We ran DFT (PBEsol) on ZrSnO4 [C2] (+1.5% biaxial strain in the (001) plane, other dimensions held) and found that its me* is 0.77 m_e.